{"formula": "CuAl2", "sg": "I4/mcm", "case": "interstitial F, θ phase structure, 96-site supercell", "xc": "r²SCAN", "remark": "leaves out electrons at density maxima between the atoms", "Bader charge on F [e]": -1.02}